Computed values

face-centered cubic aluminium, +2% uniaxial deformation along [001], cell otherwise fixed / PET-OMAD-S (machine-learned potential) / energy relative to the unstrained cell: 2.366 meV/atom / uniaxial stress, positive in tension: 2.276 GPa
tetragonal barium trisulfide (P-42<sub>1</sub>m, tetragonal), -3% biaxial strain parallel to (110) / PET-OMat-S (machine-learned potential) / energy relative to the unstrained cell: 12.94 meV/atom / mean in-plane stress, positive in tension: -2.826 GPa
rhombohedral ScInN<sub>2</sub> (R-3m, rhombohedral), +2.4% biaxial (10-10) strain at constant perpendicular cell length / MACE-MPA-0 (machine-learned potential) / energy relative to the unstrained cell: 14.71 meV/atom / mean in-plane stress, positive in tension: 7.581 GPa
tetragonal zirconium monosulfide (P4/nmm, tetragonal), sheared by +4.5% between the [100] and [001] axes / PET-OMat-S (machine-learned potential) / energy relative to the unstrained cell: 1.231 meV/atom / shear stress: 0.637 GPa
rhombohedral magnesium germanium nitride (R3m, rhombohedral), +0.75% biaxial strain parallel to (0001) / DFT-PBE / energy relative to the unstrained cell: 1.261 meV/atom / mean in-plane stress, positive in tension: 2.255 GPa
rhombohedral boron subphosphide (R-3m, rhombohedral), +2.4% biaxial (0001) strain at constant perpendicular cell length / WC / energy relative to the unstrained cell: 16.72 meV/atom / mean in-plane stress, positive in tension: 12.25 GPa
beta-dimagnesium silicide, uniaxial [111] strain of -2.4% / DFT-PBEsol / energy relative to the unstrained cell: 4.282 meV/atom / uniaxial stress, positive in tension: -2.704 GPa
alpha-quartz silicon(IV) oxide, +0.5% biaxial strain parallel to (0001) / DFT-PBEsol / energy relative to the unstrained cell: -0.025 meV/atom / mean in-plane stress, positive in tension: 0.382 GPa
zinc-blende aluminum monophosphide, +0.8% biaxial strain parallel to (110) / WC / energy relative to the unstrained cell: 1.366 meV/atom / mean in-plane stress, positive in tension: 1.387 GPa
B2 CoAl (Pm-3m), -1.6% biaxial strain in the (001) plane / PET-OMat-S (machine-learned potential) / energy relative to the unstrained cell: 4.554 meV/atom / mean in-plane stress, positive in tension: -3.888 GPa
cubic copper (Fm-3m, cubic), uniaxial [111] strain of +2% / GFN1-xTB (tight binding) / energy relative to the unstrained cell: 0.454 meV/atom / uniaxial stress, positive in tension: 0.861 GPa
trigonal GaAlP<sub>2</sub> (P3m1, trigonal), uniaxial [0001] strain of +1% / DFT-PBE / energy relative to the unstrained cell: 1.048 meV/atom / uniaxial stress, positive in tension: 1.575 GPa